Task: estimate the transition-state theory on r2SCAN+rVV10 result for HfCl4 adsorbed on a full inhibitor layer of phenylphosphonic acid (bound by PhPO3H2 + OH* → PC6H5O3* + H* + H2O; 3.3 per nm²) on OH-terminated amorphous HfO2 (6.7 OH nm⁻²) (1.19 nm² surface unit cell) (remark: not checked against measurements; it binds more strongly between the inhibitors; one patch of a glass that a learned potential made; rates may be too high at low temperature; with estimated vibrations).
Answer: Arrhenius activation energy Ea,des for desorption of the intact molecule, T = 250 °C 1.08 eV, log10 of the desorption prefactor of the molecularly adsorbed species in s⁻¹ at 250 °C 18.8, log10 k_des (k_des in s⁻¹) for desorption of the intact molecule at 150 °C 5.8, log10 k_des (k_des in s⁻¹) for desorption of the intact molecule at 250 °C 8.3 and log10 k_des (k_des in s⁻¹) for desorption of the intact molecule at 350 °C 10.0

Task: estimate the optB88-vdW//r2SCAN+rVV10 result for the reaction MoO2Br2 → MoO2Br* + Br* at a full inhibitor layer of butanethiol (bound by BuSH → C4H9S* + ½ H2; 6.1 per nm²) on bare W(110) (1.48 nm² cell) (remark: not checked against measurements; the inhibitors move aside, over an unknown barrier).
Answer: reaction energy with the products still adsorbed, referenced to the separated reactants -0.30 eV

Q: What does transition-state theory on optB88-vdW//r2SCAN+rVV10 give for the reaction Ru(tmm)(CO)3 → Ru(tmm)(CO)2* + CO* (Ru(tmm)(CO)3 = tricarbonyl(trimethylenemethane)ruthenium) at a full inhibitor layer of p-toluidine (bound by toluidine → C7H8N* + ½ H2; 5.6 per nm²), less one molecule per cell, on bare (100) face of TiN (1.78 nm² surface unit cell, gas-phase pressure of 10 Pa) (remark: not checked against measurements; from a constrained structure, not a true saddle; its electronic state is in doubt; with estimated vibrations)?
A: The Arrhenius activation energy of the surface reaction starting from the adsorbed state at 250 °C is 4.94 eV and the decadic logarithm of the rate coefficient in s⁻¹ for reaction out of the adsorbed state at 250 °C is -36.3.

Q: What does transition-state theory on HSE06-D3(BJ)//r2SCAN+rVV10 give for the reaction O-H* + Ru(EtCp)2 → O-Ru(EtCp)* + EtCpH (Ru(EtCp)2 = bis(ethylcyclopentadienyl)ruthenium) at a full inhibitor layer of 2,2,6,6-tetramethyl-3,5-heptanedione (enol) (bound by Hthd + OH* → C11H19O2* + H2O; 1.4 per nm²) on OH-terminated amorphous SiO2 (4.1 OH nm⁻²) (1.45 nm² surface unit cell, gas-phase pressure of 10 Pa) (remark: not checked against measurements; one patch of a glass that a learned potential made; the reference layer relaxed to a lower form; the slab has a lower form; with estimated vibrations)?
A: The log10 of the rate coefficient for desorption of the gaseous product in s⁻¹ at 250 °C is 8.9 and the decadic logarithm of the reaction probability per incident molecule at 250 °C is -33.3.

Q: What does transition-state theory on optB88-vdW//r2SCAN+rVV10 give for the reaction Ir(MeCp)(chd) → C12H14Ir* + H* (by C-H scission; Ir(MeCp)(chd) = (1,3-cyclohexadiene)(methylcyclopentadienyl)iridium) at a full inhibitor layer of aniline (bound by aniline → C6H6N* + ½ H2; 5.4 per nm²) on pristine Cu(111) (1.48 nm² surface unit cell, gas-phase pressure of 10 Pa) (remark: not checked against measurements; a surface atom is drawn up, over an unknown barrier; from a constrained structure, not a true saddle; the final products' energy is unknown; with estimated vibrations)?
A: The log10 of the net rate per site in s⁻¹ at 150 °C, for this reaction in the absence of competing ones is -25.4, the log10 of the net rate per site in s⁻¹ at 250 °C, for this reaction in the absence of competing ones is -20.8 and the log10 of the net rate per site in s⁻¹ at 350 °C, for this reaction in the absence of competing ones is -17.6.

Task: estimate the transition-state theory on r2SCAN+rVV10 result for H2 adsorbed on amorphous WO3 with 4.1 OH per nm² (a model of tungsten's native oxide), carrying the product of MoF6 → MoF5* + F* (1.46 nm² surface unit cell, gas-phase pressure of 10 Pa) (remark: not checked against measurements; one patch of a glass that a learned potential made; the precursor's own reaction is doubtful).
Answer: log10 of the equilibrium site occupancy (fraction of sites) by the intact molecule at 250 °C, neglecting reactions -7.9

Task: estimate the optB88-vdW//r2SCAN+rVV10 result for the reaction AlH3(NMe3) → AlH2(NMe3)* + H* (AlH3(NMe3) = trihydrido(trimethylamine)aluminium) at a full inhibitor layer of butanethiol (bound by BuSH → C4H9S* + ½ H2; 5.7 per nm²) on pristine Ru(0001) (1.57 nm² surface unit cell) (remark: not checked against measurements; from a constrained structure, not a true saddle; other bonds change too; the inhibitors move aside, over an unknown barrier; the top may be a constrained point on the way into the layer).
Answer: TS energy relative to separated reactants 2.04 eV and transition-state destabilization by the inhibitor (positive if raised), inhibited minus uninhibited surface at their respective best sites 5.81 eV